First-principles data

Formula  Space group  System  Theory  Remark  Result
(10-10)-oriented AlN whose outermost Al atoms each carry one OH and whose outermost N atoms each carry one H  -  Cl atom (in Cl5Si2; bonded to Si; one of 5 alike) of the adsorbed product of the step O-H* + Si2Cl6 → O-Si(SiCl3)Cl2* + HCl (SiCl3 = trichlorosilyl), surface concentration Γ = 1.08 nm⁻²  r2SCAN on r2SCAN+rVV10 geometries  the surface is metastable, as it has a lower form; the product may have lower forms  net Bader charge of the chlorine atom in the ground state -0.75 e; Cl Bader charge (core-hole state, incl. hole charge) 0.00 e; increase in the adsorbate's Bader electron population with the core hole (an overestimate of the charge transfer) 0.12; initial-state ΔBE(Cl 2p3/2) range across like atoms (max − min) 0.22 eV
aminated monoclinic HfO2(001) with 3.8 × 10¹⁴ cm⁻² bridging NH2 and 3.8 × 10¹⁴ cm⁻² bridging OH  -  Cl atom (bonded to Cl, and to N and Hf of the surface) of intact adsorbed Cl2, surface concentration Γ = 0.95 nm⁻²  r2SCAN on r2SCAN+rVV10 geometries  the surface is metastable, as it has a lower form; at best metastable, as a reacted form is lower; a bond of the surface opens  net Bader charge of the chlorine atom in the ground state -0.06 e
clean (101) face of TiO2 in the anatase structure  -  Cl atom (bonded to 3 F, and to O of the surface) of intact adsorbed ClF3, surface concentration Γ = 0.86 nm⁻²  r2SCAN on r2SCAN+rVV10 geometries  at best metastable, as a reacted form is lower  net Bader charge of the chlorine atom in the ground state 1.17 e
bare TiN(100)  -  Cl atom (in CH3AlCl; bonded to Al, and to Ti of the surface) of the adsorbed product of the step AlMe2Cl → AlMeCl* + Me*, coverage 0.86 per nm²  r2SCAN on r2SCAN+rVV10 geometries  the program warned about the relaxation's electronic state; the product may have lower forms  net Bader charge of the chlorine atom in the ground state -0.83 e; Cl Bader charge (core-hole state, incl. hole charge) -0.11 e; increase in the adsorbate's Bader electron population with the core hole (an overestimate of the charge transfer) 0.62
hydroxylated α-cristobalite SiO2(101) (single silanols, 4.9 OH/nm²)  -  Cl atom (in Cl2Zr; bonded to Zr; one of 2 alike) of the adsorbed product of the step O-H* + O-ZrCl3* → (O)2ZrCl2* + HCl (earlier: ZrCl4 binds at O-H and loses Cl as HCl), surface concentration Γ = 0.61 nm⁻²  r2SCAN on r2SCAN+rVV10 geometries  the product may have lower forms  net Bader charge of the chlorine atom in the ground state -0.60 e; Cl Bader charge (core-hole state, incl. hole charge) 0.11 e; increase in the adsorbate's Bader electron population with the core hole (an overestimate of the charge transfer) 0.21; initial-state ΔBE(Cl 2p3/2) range across like atoms (max − min) 0.30 eV
pristine rhodium (111) substrate  -  Cl atom (bonded to 3 Rh of the surface; one of 2 alike) of reacted GaCl3 (split into ClGa (on Rh) and 2 × Cl (on Rh)), surface concentration Γ = 1.01 nm⁻²  r2SCAN on r2SCAN+rVV10 geometries  other products may be lower  net Bader charge of the chlorine atom in the ground state -0.39 e; Cl Bader charge (core-hole state, incl. hole charge) 0.00 e; increase in the adsorbate's Bader electron population with the core hole (an overestimate of the charge transfer) 0.66; initial-state ΔBE(Cl 2p3/2) range across like atoms (max − min) 0.08 eV
pristine iridium (111) substrate  -  Cl atom (bonded to Si) of intact adsorbed SiMe2Cl2, surface concentration Γ = 0.98 nm⁻²  r2SCAN on r2SCAN+rVV10 geometries  at best metastable, as a reacted form is lower; the hole is probably overscreened in this small cell; a charge-transfer final state, so the main line may lie higher  Cl Bader charge (core-hole state, incl. hole charge) -0.06 e; increase in the adsorbate's Bader electron population with the core hole (an overestimate of the charge transfer) 0.41
CdSe  #186  chlorine on a selenium site at an I2-type (0001) stacking fault, q = +1  r2SCAN (VASP)  -  Bader charge of Cl at the site nearest the fault plane -0.7 e; distance from Cl on the site closest to the fault plane to its nearest Cd neighbor 2.827 Å; Cl off-site displacement (site nearest the fault plane) 0.01 Å; Bader charge on Cl in the bulk-like region far from the fault -0.7 e; shortest Cl–Cd bond length far from the fault 2.830 Å; Cl off-site displacement (far from the fault plane) 0.01 Å
MoSi2  #139  interstitial Cl atom (Cl_{i}), ground-state configuration, Cl adjacent to 2 Mo and 6 Si  r²SCAN  -  net Bader charge of chlorine -1.14 e; Cl Bader volume 13.7 Å^3
pristine α-Al2O3(1-102)  -  Cl atom (bonded to Hf) of intact adsorbed HfCl4, surface concentration Γ = 0.82 nm⁻²  r2SCAN on r2SCAN+rVV10 geometries  -  net Bader charge of the chlorine atom in the ground state -0.61 e; Cl Bader charge (core-hole state, incl. hole charge) 0.10 e; increase in the adsorbate's Bader electron population with the core hole (an overestimate of the charge transfer) 0.22
bare (-111) surface of monoclinic ZrO2  -  Cl atom (bonded to 3 Zr of the surface) of the adsorbed product of the step SiCl3* → SiCl2* + Cl* (earlier: Si2Cl6 dissociates at its bond to SiCl3; SiCl3 = trichlorosilyl), surface concentration Γ = 0.75 nm⁻²  r2SCAN on r2SCAN+rVV10 geometries  the product may have lower forms  net Bader charge of the chlorine atom in the ground state -0.70 e; Cl Bader charge (core-hole state, incl. hole charge) 0.00 e; increase in the adsorbate's Bader electron population with the core hole (an overestimate of the charge transfer) 0.23